The Ge–Cu complex (Ge_Si–Cu_i) in Si (silicon) (net spin 0 μB at charge +1 and 1 μB at charge 0) was studied in DD-r2SCAN (remark: such values missed their lab check), where its PL FWHM (0 K, electron capture, initial charge +1) equals 0.04 eV and its emission FWHM at 0 K for hole capture in charge state 0 equals 0.04 eV.

Substitutional Zr on the Al site in alpha-alumina (net spin 0 μB at charge +1 and 1 μB at charge 0) was studied in HISS (remark: such values missed their lab check), where its emission FWHM at 0 K for hole capture in charge state 0 equals 0.75 eV.

An interstitial Au atom in GaAs (gallium arsenide) (net spin 1 μB at charge 0 and 0 μB at charge -1, in a metastable form at charge -1) was studied in DD-r2SCAN (remark: one charge is never the lowest (negative U); such values missed their lab check), where its emission FWHM at 0 K for hole capture in charge state -1 equals 0.13 eV.

The Al–Si complex (Al_Si–Si_C) in 4H-silicon carbide (on the quasi-cubic site of C and the quasi-cubic site of Si, net spin 0 μB at charge +1 and 1 μB at charge 0) was studied in DFT-HSE06 (remark: such values missed their lab check), where its PL FWHM (0 K, electron capture, initial charge +1) equals 0.37 eV.